Q: What does r2SCAN with spin–orbit coupling give for Y₂Fe₁₅Co₂ in R3̄m, No. 166?
A: The magnetocrystalline anisotropy constant is -0.11 MJ/m³ and the magnetic anisotropy energy (MAE) is -0.011 meV per magnetic atom.

Q: What does r2SCAN with HSE06 band edges give for W on Te's site in BaWTeO5F2 in P21/c?
A: The ZPL energy for hole capture by the +1 charge state is 3.21 eV, the dFC (hole capture, initial charge state +1) is 0.99 eV, the mean phonon energy Eph for capture of a hole by the +1 charge state is 78 meV, the lower bound to the Huang-Rhys S factor for hole capture at a centre in charge state +1 is 12.7, the classical barrier height Eb for nonradiative h⁺ capture at q = +1 is 1.26 eV and the peak emission energy Eem for hole capture at charge +1 (if radiative) is 2.23 eV.

Q: What does r2SCAN with HSE06 band edges give for WN on an InAlP₂ (001) substrate (remark: this method failed its lab check)?
A: The Schottky barrier height for electrons is 1.06 eV and the Schottky barrier height for holes is 1.17 eV.

Q: What does DFT-r2SCAN give for MgNi₁₄Ir in Amm2, No. 38?
A: The Mg-site field-gradient asymmetry parameter is 0.00, the iridium electric field gradient (Vzz) is 4.01 ×10²¹ V/m² and the Ir-site field-gradient asymmetry parameter is 0.82.

Task: estimate the DFT-r2SCAN result for Co₇₀Al₁₉Hf₆B₅ amorphous alloy (remark: a learned potential made the glass; the density missed its lab check).
Answer: mean coordination by solid-angle shells 12.420 and mean bond length by solid-angle shells 2.553 Å

Q: What does DFT-r2SCAN give for Pt₃AuSn₆ in R3̄m, No. 166?
A: The gold electric field gradient (Vzz) is -25.4 ×10²¹ V/m², the Au-site field-gradient asymmetry parameter is 0.00, the magnitude of the Au quadrupole coupling constant is 336 MHz and the highest Au NQR frequency is 168 MHz.

Task: estimate the r2SCAN with HSE06 band edges result for an iron dopant on a hafnium site (FeHf) in Hf₇ZrO₁₆ in P1̄, No. 2 (site multiplicity 2, Wyckoff letter i, coordinates 0.33, 0.59, 0.47) (remark: further charges may be stable).
Answer: (0/+) defect level above the top of the valence band 1.16 eV and (-/0) defect level above the top of the valence band 1.28 eV

Q: What does r2SCAN with spin–orbit coupling give for GdBiOSe2 in P4/nmm?
A: The magnetocrystalline anisotropy constant is 0.23 MJ/m³ and the magnetic anisotropy energy (MAE) is 0.17 meV per magnetic atom.

Task: estimate the r2SCAN with HSE06 band edges result for a cobalt dopant on a zinc site (CoZn) in Sr₃ZnPtO₆ in R3̄c, No. 167 (growth conditions most conducive to defect formation).
Answer: formation energy at the VBM for charge state 0 0.32 eV

Q: What does r2SCAN with HSE06 band edges give for the silicon self-interstitial (Siᵢ) in Si?
A: The (-/0) defect level below the bottom of the conduction band is 0.11 eV.

Q: What does DFT-r2SCAN give for BaCa₂Cu in P4/mmm, No. 123?
A: The net magnetization is 0.00 μ_B/atom.

Q: What does r2SCAN with spin–orbit coupling give for CsFeP₂O₇ in P2₁/c, No. 14?
A: The orbital magnetic moment of iron with spins along [−0.79 0 1] is 0.013 μ_B and the Fe orbital magnetic moment (spin quantization axis along b) is 0.013 μ_B.

Task: estimate the DFT-r2SCAN result for MgAu₂Zn₄ in P4₂/mnm, No. 136.
Answer: magnitude of the Au quadrupole coupling constant 354 MHz and highest Au NQR frequency 177 MHz

Task: estimate the r2SCAN+U result for EuSi7N10 in Pc.
Answer: Curie point Tc 0.44 K, TMF 0.61 K, paramagnetic Curie–Weiss temperature 0.61 K, magnon band width 0.089 meV, Dsw 0.27 meV Å² and A_exch 0.00 pJ/m

Task: estimate the r2SCAN with spin–orbit coupling result for Y₆FeGe₂ in P6̄2m, No. 189.
Answer: magnetocrystalline anisotropy constant -0.099 MJ/m³ and magnetic anisotropy energy (MAE) -0.14 meV per magnetic atom

Q: What does DFT-r2SCAN give for Sc3NiIr in Pmmn?
A: The magnitude of the Ir quadrupole coupling constant is 181 MHz and the highest Ir NQR frequency is 91.1 MHz.

Task: estimate the DFT-HSE06 result for Ca₄BiSe₂ in Cmcm, No. 63.
Answer: calculated Eg 0.69 eV

Q: What does DFT-r2SCAN give for the 197Au Mössbauer effect in Ba₂AuSn in P4/mmm, No. 123?
A: The Au quadrupole splitting is 0.22 mm/s, the gold electric field gradient (Vzz) is 2.12 ×10²¹ V/m² and the Au-site field-gradient asymmetry parameter is 0.00.

Task: estimate the DFT-r2SCAN result for TiAuSi₂ in Cmcm, No. 63.
Answer: gold electric field gradient (Vzz) -16.9 ×10²¹ V/m² and Au-site field-gradient asymmetry parameter 0.40

Task: estimate the DFT-r2SCAN result for 8H-SiC in P63mc (remark: signs depend on the cell's orientation).
Answer: Pockels coefficient r33 -0.39 pm/V

Q: What does DFT-HSE06 give for Na₃Ca₂ZrO₆ in C2/m, No. 12?
A: The magnitude of the largest O magnetic moment within atomic spheres is 0.41 μ_B.

Q: What does r2SCAN+rVV10 with HSE06 band edges give for Fm-3m PbSe(100) on P4/nmm SnO(001) (remark: this method missed its lab check)?
A: The CBO (PbSe relative to SnO) is 0.08 eV.

Q: What does r2SCAN+rVV10 give for Ta₂C (011̄2) covered by Sb (0001)?
A: The work of adhesion (lesser of the work of separation and twice the metal surface energy) is 0.46 J/m^2.

Task: estimate the DFT-r2SCAN result for Sc4RuIr in P4/mmm.
Answer: iridium electric field gradient (Vzz) 5.07 ×10²¹ V/m² and Ir-site field-gradient asymmetry parameter 0.00

Task: estimate the r2SCAN with spin–orbit coupling result for TiTaFeRu in P4mm, No. 99.
Answer: orbital magnetic moment of titanium with spins along the a axis -0.019 μ_B and orbital magnetic moment of tantalum with spins along the a axis -0.002 μ_B

Task: estimate the DFT-r2SCAN result for Ce₃NiPt₂Pb₂Sn in Amm2, No. 38.
Answer: average QTAIM charge of Ce 1.48 e, average QTAIM charge of Ni -0.53 e, average QTAIM charge of Pt -1.53 e, average QTAIM charge of Pb -0.36 e and average QTAIM charge of Sn -0.14 e

Q: What does r2SCAN with HSE06 band edges give for a fluorine dopant on an oxygen site (FO) in melilite-type Ba₂ZnGe₂O₇ (8f site at (0.08, 0.18, 0.81), most favorable growth conditions for the defect)?
A: The E_form (EF at midgap) is 0.39 eV.

Q: What does r2SCAN with HSE06 band edges give for Ba on Zr's site in BaZrO3 in R-3c (in the growth that favours it most)?
A: The E_form (EF at midgap) is 2.55 eV.

Q: What does DFT-r2SCAN give for Sm₅Ir₂ in C2/c, No. 15?
A: The iridium electric field gradient (Vzz) is 22.0 ×10²¹ V/m², the Ir-site field-gradient asymmetry parameter is 0.61, the magnitude of the Ir quadrupole coupling constant is 435 MHz and the highest Ir NQR frequency is 231 MHz.

Task: estimate the r2SCAN+rVV10 result for Na₃Tl₃HgBr₈ in R3̄m, No. 166.
Answer: Tl-site field-gradient asymmetry parameter 0.29

Task: estimate the r2SCAN with spin–orbit coupling result for FeCo₆Pt in C2/m, No. 12.
Answer: magnetocrystalline anisotropy constant 1.17 MJ/m³, magnetic anisotropy energy (MAE) 0.097 meV per magnetic atom, magnetocrystalline anisotropy field μ₀H_A 1.6 T, magnetic hardness parameter κ 0.67 and BH_max limit 655 kJ/m³

Task: estimate the DFT-r2SCAN result for La₂Pd₄Au₂Ge in I4/mmm, No. 139.
Answer: gold electric field gradient (Vzz) -22.9 ×10²¹ V/m², Au-site field-gradient asymmetry parameter 0.00, magnitude of the Au quadrupole coupling constant 303 MHz and highest Au NQR frequency 151 MHz